1. amorphous multicomponent oxide with In, Ga and Zn cations in a mole ratio of 1:1:4, O atom (bonded to 1 In and 3 Zn at 1.96 to 2.11 Å) (the higher in coupling of 2 such), defect-free, quenched sample 4: HSE06 on r2SCAN geometries (remark: such values missed their lab check; a learned potential made the glass) ¹⁷O C_Q 2.10 MHz
2. amorphous InGaZnO4 (cooled at 3 K/ps), O atom (bonded to 1 In and 2 Zn; 2.58 Å from the defect) at interstitial H (charge -1; as H on metal; nearest metals Ga at 1.6 Å, Zn at 2.0 Å, Zn at 2.4 Å, Ga at 3.1 Å and Zn at 3.1 Å): LAK on r2SCAN geometries (remark: such values missed their lab check; a learned potential made the glass; usually not the lowest form at this charge) ¹⁷O C_Q 2.59 MHz
3. amorphous In-Zn-O with In:Zn = 1:1, O atom (bonded to 4 In; 2.73 Å from the defect) at interstitial H (charge -1; as a hydroxyl; nearest metals Zn at 2.0 Å, In at 2.4 Å, In at 2.7 Å, In at 2.7 Å and In at 3.0 Å): HSE06 on r2SCAN geometries (remark: such values missed their lab check; a learned potential made the glass; metals trap two of the electrons, and in HSE06 such forms are almost never as stable as charge +1) ¹⁷O C_Q -2.41 MHz
4. amorphous In-Ga-Zn oxide (In:Ga:Zn = 2:2:1), O atom (bonded to 3 In at 2.06 to 2.10 Å), defect-free, quenched sample 1: r2SCAN with semicore states (remark: such values missed their lab check; a learned potential made the glass) ¹⁷O C_Q 4.91 MHz
5. amorphous In-Ga-Zn oxide (In:Ga:Zn = 5:1:6), O atom (bonded to 1 In, 1 Ga and 2 Zn; 3.50 Å from the defect) at an O vacancy (charge +2; the missing O was bonded to 1 In and 3 Zn; nearest metals Zn at 2.0 Å, In at 2.3 Å, Zn at 2.4 Å, Zn at 2.5 Å and In at 3.6 Å): r2SCAN (remark: such values missed their lab check; a learned potential made the glass) ¹⁷O C_Q -3.48 MHz, asymmetry parameter of the nuclear quadrupole interaction 0.34
6. amorphous Ga-Zn-O with Ga:Zn = 2:1, O atom (bonded to 3 Ga at 1.86 to 1.92 Å) (the highest in coupling of 3 such), defect-free, quenched sample 1: r2SCAN with semicore states (remark: such values missed their lab check; a learned potential made the glass) ¹⁷O C_Q 6.47 MHz
7. amorphous In-Zn oxide (In:Zn = 1:3), O atom (bonded to 4 Zn at 1.89 to 1.96 Å), defect-free, quenched sample 4: HSE06 on r2SCAN geometries (remark: such values missed their lab check; a learned potential made the glass) ¹⁷O C_Q -0.78 MHz
8. amorphous Ga-Zn-O with Ga:Zn = 1:2, O atom (bonded to 1 Ga and 2 Zn; 3.32 Å from the defect) at an O vacancy (charge +2; the missing O was bonded to 4 Zn; nearest metals Zn at 2.2 Å, Zn at 2.6 Å, Zn at 3.0 Å, Ga at 3.1 Å and Zn at 3.2 Å): LAK on r2SCAN geometries (remark: such values missed their lab check; a learned potential made the glass) ¹⁷O C_Q 3.97 MHz
9. amorphous In-Ga oxide (In:Ga = 1:2), O atom (bonded to 1 In and 3 Ga; 3.87 Å from the defect) at an O vacancy holding two H (charge 0; as two H on metals; the missing O was bonded to 1 In and 2 Ga; nearest metals Ga at 1.9 Å, In at 2.4 Å, In at 3.1 Å, Ga at 3.3 Å and Ga at 3.4 Å): LAK on r2SCAN geometries (remark: such values missed their lab check; a learned potential made the glass; includes a lasting rearrangement of the glass) ¹⁷O C_Q -2.93 MHz
10. amorphous In-Zn-O with In:Zn = 1:5, O atom (bonded to 3 In and 1 Zn at 2.14 to 2.26 Å), defect-free, quenched sample 2: r2SCAN with semicore states (remark: such values missed their lab check; a learned potential made the glass) ¹⁷O C_Q 3.29 MHz
11. amorphous multicomponent oxide with In, Ga and Zn cations in a mole ratio of 1:1:2, O atom (bonded to 1 In and 3 Zn; 3.71 Å from the defect) at an O vacancy (charge +2; the missing O was bonded to 1 In and 3 Zn; nearest metals In at 2.1 Å, Zn at 2.3 Å, Zn at 2.5 Å, Zn at 2.8 Å and Ga at 3.4 Å): LAK on r2SCAN geometries (remark: such values missed their lab check; a learned potential made the glass) ¹⁷O C_Q -1.87 MHz
12. amorphous multicomponent oxide with In, Ga and Zn cations in a mole ratio of 2:1:1, O atom (bonded to 3 In and 1 Zn at 2.08 to 2.45 Å), defect-free, quenched sample 6: LAK on r2SCAN geometries (remark: such values missed their lab check; a learned potential made the glass) ¹⁷O C_Q 4.18 MHz